First-principles data

| formula | symmetry | case | theory | remark | result |
|---|---|---|---|---|---|
| MgGa2 | - | (0001) thin film, ~10 Å thick, outermost Ga replaced by Sn | rVV10 | - | density of states within about 0.2 eV of the Fermi energy 0.414 states/eV per atom |
| MgPbS2(100) slab | C2/m | 14.0 Å thick | mBEEF | - | electron affinity (EA) 3.05 eV |
| SrCaAg4Al4 | Imma | - | BEEF-vdW | doubtful: it includes the strain energy of another functional's geometry | mixing energy relative to SrAg2Al2 and CaAg2Al2 in the P4/nmm structure 0.535 meV/atom |
| Mg2Pt6B | P4/mmm | neutral Ar interstitial, periodic cell with 36 atoms | DFT-r2SCAN | - | largest host-atom relaxation distance 0.585 angstrom |
| VW7 | P4/mmm | neutral W vacancy (site 2 of 4), periodic cell with 32 atoms | DFT-PBEsol | - | density of states within about 0.4 eV of the Fermi energy 0.509 states/eV per atom |
| SnTe2(110) slab | Pa-3 | 5.3 Å thick | PET-MAD-S 1.6 (machine-learned potential) | - | E_surf 0.17 J/m² |
| RbCdBiBrCl5 | P1 | - | PET-OMAD-S (machine-learned potential) | - | polycrystalline shear modulus in the Voigt-Reuss-Hill approximation 4.40 GPa; Hill-averaged Young's modulus 11.83 GPa; maximum phonon frequency at Γ (simulation cell) 235.9 1/cm; mixing energy relative to RbCdBiBr6 and RbCdBiCl6 in the P312 structure -0.244 meV/atom; Poisson's ratio (Voigt–Reuss–Hill average) 0.343; longitudinal wave velocity of the polycrystalline aggregate 2.247 km s⁻¹ |
| ZrSn2Te2Se4 | Cm | - | r2SCAN+D3(BJ) | - | average distance d_avg from Te to the 3 nearest atoms 2.923 angstrom |